Calculations on a Na substitutional on Zn next to Li at an interstitial site in ZnO (most stable geometry for each charge state) with r²SCAN (remark: not checked against measurements) yield a lowest principal value of the elastic dipole (positive if it expands the crystal) (charge 0) of 8.1 eV, a middle principal value of the elastic dipole (positive if it expands the crystal) (charge 0) of 8.3 eV and a highest principal value of the elastic dipole (positive if it expands the crystal) (charge 0) of 8.6 eV. Calculations on a Rh substitutional on Ga in GaAs (most stable geometry for each charge state) with HSE06 (remark: the spin is unsure) yield a lowest principal value of the elastic dipole (positive if it expands the crystal) (charge 0) of -5.0 eV, a middle principal value of the elastic dipole (positive if it expands the crystal) (charge 0) of 0.5 eV and a highest principal value of the elastic dipole (positive if it expands the crystal) (charge 0) of 0.5 eV. With DD-r2SCAN, we obtain for S on C's site next to interstitial F in 4H-SiC in P63mc (in its lowest form at each charge) (remark: not checked against measurements) a lowest principal value of the elastic dipole (positive if it expands the crystal) (charge -1, Fermi level at the valence band top) of 24.3 eV, a middle principal value of the elastic dipole (positive if it expands the crystal) (charge -1, Fermi level at the valence band top) of 27.1 eV and a highest principal value of the elastic dipole (positive if it expands the crystal) (charge -1, Fermi level at the valence band top) of 29.8 eV. With DD-r2SCAN, we obtain for a S substitutional on O next to a Sc substitutional on Hf in monoclinic HfO2 in P21/c, no. 14 (most stable geometry for each charge state) (remark: not checked against measurements) a lowest principal value of the elastic dipole (positive if it expands the crystal) (charge +1, Fermi level at the valence band top) of 2.9 eV, a middle principal value of the elastic dipole (positive if it expands the crystal) (charge +1, Fermi level at the valence band top) of 10.8 eV and a highest principal value of the elastic dipole (positive if it expands the crystal) (charge +1, Fermi level at the valence band top) of 15.5 eV. With HSE06, we obtain for an Al substitutional on Si next to Cu at an interstitial site in α-quartz SiO2 (most stable geometry for each charge state) (remark: not checked against measurements) a lowest principal value of the elastic dipole (positive if it expands the crystal) (charge 0) of 2.6 eV, a middle principal value of the elastic dipole (positive if it expands the crystal) (charge 0) of 3.5 eV and a highest principal value of the elastic dipole (positive if it expands the crystal) (charge 0) of 6.4 eV. Calculations on a Zr substitutional on Y next to a Zr substitutional on Y in cubic Y2O3 in Ia-3, no. 206 (most stable geometry for each charge state) with r²SCAN (remark: not checked against measurements) yield a lowest principal value of the elastic dipole (positive if it expands the crystal) (charge 0) of -12.5 eV, a middle principal value of the elastic dipole (positive if it expands the crystal) (charge 0) of -7.7 eV and a highest principal value of the elastic dipole (positive if it expands the crystal) (charge 0) of -6.1 eV. Calculations on a Mg substitutional on Al next to a Mg substitutional on Al in theta-Al2O3 (most stable geometry for each charge state) with DD-r2SCAN (remark: the pair may not be bound; the supercell may bias an open shell's anisotropy; not checked against measurements) yield a lowest principal value of the elastic dipole (positive if it expands the crystal) (charge -1, Fermi level at the valence band top) of 12.8 eV, a middle principal value of the elastic dipole (positive if it expands the crystal) (charge -1, Fermi level at the valence band top) of 15.1 eV and a highest principal value of the elastic dipole (positive if it expands the crystal) (charge -1, Fermi level at the valence band top) of 19.8 eV.